Simulation summary

crystal; space group; system; experiment; theory; result
trigonal strontium lead vanadium oxide SrPbV₂O₈; P3̄, #147; -; -; r2SCAN; computed minimum direct energy gap 2.861 eV
monoclinic indium scandium oxide InSc₃O₆; Cm, #8; cell parameters taken from InGa₃O₆; -; HSE06; computed minimum direct energy gap 5.594 eV
As4GeS8; F-43m; at 3 GPa; -; HSE06; "computed minimum direct energy gap 2.140 eV; median photon energy hν for optical transitions 4.638 eV"
tetragonal P₂Zn₃; -; -1.2% [001] uniaxial strain; unstrained P2Zn3 (P42/nmc): band gap 1.5 eV (300 K, direct); LDA; computed minimum direct energy gap 0.175 eV